Calculated properties

We ran GGA-PBEsol on the lonsdaleite Ge(0001) surface (slab thickness 6.7 Å, H-passivated) and found that its theoretical band gap is 0.46 eV.
We ran GGA-PBEsol on the MgCuO2(100) surface [No. 31] (9.9 Å thin film) and found that its surface energy is 1.08 J/m².